Calculated properties

At the BEEF-vdW on rescaled rev-vdW-DF2 geometries level, outward migration of H at the Si-terminated (011) surface of MnP-type RhSi (lattice parameters ordered b < a < c, most weakly bound atom from the H adlayer of 10.1 atoms nm⁻² (8 per cell), remaining adatoms untouched on the surface, moving from its lowest-energy site at 2.15–4.3 Å depth to its lowest-energy site at 0–2.15 Å depth) (remark: not checked against measurements) shows an overall barrier (without zero-point energy) of 0.31 eV.
According to rev-vdW-DF2, bulkward diffusion of F at RuSi(110) with the CsCl structure (Ru/Si termination) (the most weakly bound atom of an adsorbed layer of 5.5 F atoms/nm² (4 per cell), with the others left on the surface, from its most stable site on the surface to that 2.15 to 4.3 Å deep) (remark: not checked against measurements; metastable, as a structure with another adatom moved lies lower; a lower route may have been missed; a lower minimum on the outer side makes the barrier from there higher; the saddle leads to a state with a displaced host atom; the saddle leads to a state with another adatom moved) has an overall barrier (without zero-point energy) of 4.63 eV, a zero-point correction to the barrier of -0.01 eV and a rate prefactor (300 °C) of 5.5e+11 s⁻¹.
At the RPBE on rescaled rev-vdW-DF2 geometries level, inward diffusion of O at the stepped Ru(10-15) surface (the most weakly bound atom of an adsorbed layer of 14.8 O atoms/nm² (15 per cell), with the others left on the surface, from its most stable site on the surface to that up to 2.15 Å deep) (remark: not checked against measurements; the highest saddle may be that of a move along the surface) shows an overall barrier (without zero-point energy) of 2.20 eV.
According to HSE06-D3(BJ)//r²SCAN+rVV10 with a CCSD(T) cluster correction, the reaction CH3(g) + H* → CH4(g) (abstraction by a radical) at a surface Ge atom on hydrogen-terminated Ge(110) surface (1.36 nm² surface cell) (remark: r2SCAN+rVV10 missed its lab check on barriers; no saddle was found) has an overall barrier (largest rise from any state to a later one, desorption included) of 0.11 eV.
According to rev-vdW-DF2//r²SCAN+rVV10, the reaction O-H* + TiCl4 → O-TiCl3* + HCl (first ligand exchange) on hydroxyl-covered α-Al2O3(0001) surface bearing 15.3 bridging OH groups nm⁻² (1.37 nm² surface cell) (remark: r2SCAN+rVV10 missed its lab check on barriers; the path ends above the lowest product, and the step's own rise may be far lower) has an overall barrier (largest rise from any state to a later one, desorption included) of 1.11 eV.
At the r²SCAN+rVV10 on rescaled rev-vdW-DF2 geometries level, out-diffusion of fluorine at the (111) face of molybdenum (1.9 F atoms/nm², from the lowest-energy site at a depth of 2.15–4.3 Å to the lowest-energy site within 2.15 Å below the surface) (remark: not checked against measurements) shows an overall barrier (without zero-point energy) of 0.38 eV.
According to r²SCAN+rVV10, the ligand transfer F* + SiHCl(CH3)2 → Cl* + SiHF(CH3)2, which hands Cl to the added Hf atom (originally bonded to 6 F) on HfF4(100) with one added HfF4 unit (1.52 nm² surface cell) (remark: this method missed its lab check on barriers; a more strongly bound state lies off this path) has an overall barrier (largest rise from any state to a later one, desorption included) of 0.80 eV.
At the RPBE on rescaled rev-vdW-DF2 geometries level, S migration toward the Si-terminated (110) face of Mo3Si from below (1.5 S atoms/nm², from the lowest-energy site at a depth of 2.15–4.3 Å to the lowest-energy site within 2.15 Å below the surface) (remark: not checked against measurements; metastable, as a structure with a displaced host atom lies over 1 eV lower) shows an overall barrier (without zero-point energy) of 0.93 eV.